Calculated properties

Formula & Symmetry & System & Method & Remark & Result \\
\hline
SrTaIr2Al & I-4m2 & Zn substituting for Al, 1 in 5 & MACE-MPA-0 (machine-learned potential) & - & substitution energy 1.12 eV \\
Nb$_{2}$C(11$\bar{2}$0) & P$\bar{3}$m1, trigonal & 4.7 Å thick film & GGA-PBEsol & - & density of states within about 0.2 eV of the Fermi level 0.846 states/eV per atom \\
LiRhF$_{6}$ & R$\bar{3}$, rhombohedral & Fe$_{Rh}$, 1/4 substitution & GGA-PBEsol & doubtful & largest spin moment on one atom 2.265 μB \\
Mg2SeTe & Cm & Cu substituting for Mg (site 4 of 4), 1 in 16 & r²SCAN & - & substitution energy 3.23 eV \\
Na$_{2}$HgSnSe$_{4}$ & I$\bar{4}$, tetragonal & Ga$_{Hg}$, 1/4 substitution & r²SCAN & - & lattice constant a 6.804 Å; lattice constant c 10.41 Å; mean distance from the doped site to its 4 nearest neighbours 2.397 Å; change in volume per atom -2.371 % \\
Ag2CoAlF7 & Imma & - & PBEsol+DMFT & - & largest lasting moment of a d shell in the paramagnet 2.926 μB; largest instantaneous moment of a d shell 2.939 μB \\
B1 FeO & - & - & GGA-PBEsol & - & calculated band gap 0.00 eV \\
Hf$_{2}$TiN(010) & Immm, orthorhombic & 8.1 Å thick film & MS0 & - & density of states within about 0.2 eV of the Fermi level 0.689 states/eV per atom \\
Ca$_{8}$Y(001) & I4/mmm, tetragonal & 5.4 Å thick film & DFT-LDA & - & work function 2.51 eV \\
ScPd$_{5}$Ag$_{2}$ & - & (100)-oriented film, ~8 Å slab cut parallel to the {110} planes of the tetragonal parent structure & r²SCAN & - & density of states within about 0.2 eV of the Fermi level 0.469 states/eV per atom \\
Y$_{3}$CuZn$_{2}$(101) & P4/mmm, tetragonal & 9.9 Å thick film & r2SCAN+D3(BJ)-ATM & - & surface energy 1.54 J/m² \\
Ti$_{3}$NbPt$_{12}$ & P4/mmm, tetragonal & neutral V$_{Ti}$ (site 2 of 2), relative to the pure elements, supercell of 32 atoms & GGA-PBEsol & - & formation energy 2.64 eV \\